DFT results

(010) NiCu5 surface (Amm2, no. 38), film 6.3 angstroms in thickness by DFT-r2SCAN -> mean distance to the nearest neighbour 2.420 Å, distance between the film's outermost nuclei 4.911 Å, shortest distance between two atoms 2.322 Å
WPt2Ge3 (Pmc21), (110) surface, 10.1 Å film by DFT-r2SCAN -> mean distance to the nearest neighbour 2.484 Å, distance between the film's outermost nuclei 9.944 Å, shortest distance between two atoms 2.455 Å
(010) Au2Al surface (Cmc2_1, no. 36), film 8.8 angstroms in thickness by DFT-r2SCAN -> mean distance to the nearest neighbour 2.616 Å, distance between the film's outermost nuclei 7.343 Å, shortest distance between two atoms 2.532 Å
(010) Y3RhPd2In2Sn surface (Amm2, no. 38), film 6.6 angstroms in thickness by DFT-r2SCAN -> mean distance to the nearest neighbour 2.759 Å, distance between the film's outermost nuclei 4.893 Å, shortest distance between two atoms 2.647 Å
Mg2VI6 (P-31m), sheet, 1 layer by HSE06+D3 -> mean distance to the nearest neighbour 2.874 Å, height between the outermost atoms 3.288 Å, lattice constant a 7.153 Å
KVCl6 (F-43m), (110) surface, 6.8 Å film by DFT-HSE06 -> mean distance to the nearest neighbour 2.358 Å, distance between the film's outermost nuclei 7.110 Å, shortest distance between two atoms 2.184 Å
K2AgAuS2 (C2/m), (010) surface, 9.5 Å film by DFT-HSE06 -> mean distance to the nearest neighbour 2.632 Å, distance between the film's outermost nuclei 6.703 Å, shortest distance between two atoms 2.321 Å
(11-20) LaYZn2In2 surface (P-3m1, no. 164), film 4.6 angstroms in thickness by DFT-r2SCAN -> mean distance to the nearest neighbour 2.861 Å, distance between the film's outermost nuclei 2.716 Å, shortest distance between two atoms 2.750 Å
V2CS2 (P-3m1, no. 164), isolated sheet, 3 ML by r2SCAN+D3(BJ) -> mean distance to the nearest neighbour 2.180 Å, height between the outermost atoms 21.99 Å, mean spacing of the layers 8.349 Å
TaW2Mo8 (C2/m), (100) surface, 11.2 Å film by DFT-r2SCAN -> mean distance to the nearest neighbour 2.583 Å, distance between the film's outermost nuclei 10.30 Å, shortest distance between two atoms 2.420 Å
(0001) RuRh surface (P-3m1, no. 164), film 17.1 angstroms in thickness by DFT-r2SCAN -> mean distance to the nearest neighbour 2.616 Å, distance between the film's outermost nuclei 14.90 Å, shortest distance between two atoms 2.590 Å
SrPtAs, (11-20)-cut slab, approximately 11 Å thick, indexed in the ordered unit cell, with Na on the outermost Sr sites by DFT-PBEsol -> mean distance to the nearest neighbour 2.622 Å, height between the outermost atoms 8.597 Å, distance from a replaced site to the nearest atom of the rest of the film 3.140 Å
(100) Mo3CrC4 surface (Imm2, no. 44), film 4.3 angstroms in thickness by DFT-r2SCAN -> mean distance to the nearest neighbour 2.016 Å, distance between the film's outermost nuclei 2.725 Å, shortest distance between two atoms 1.944 Å
(001) ZrGe3 surface (Cmcm, no. 63), film 11.5 angstroms in thickness by DFT-r2SCAN -> mean distance to the nearest neighbour 2.569 Å, distance between the film's outermost nuclei 9.864 Å, shortest distance between two atoms 2.461 Å
(100) CuZn2Al surface (Pmmn, no. 59), film 8.6 angstroms in thickness by DFT-r2SCAN -> mean distance to the nearest neighbour 2.602 Å, distance between the film's outermost nuclei 6.755 Å, shortest distance between two atoms 2.574 Å
(100) Ta3Mo5 surface (I4mm, no. 107), film 6.7 angstroms in thickness by DFT-r2SCAN -> mean distance to the nearest neighbour 2.696 Å, distance between the film's outermost nuclei 4.597 Å, shortest distance between two atoms 2.651 Å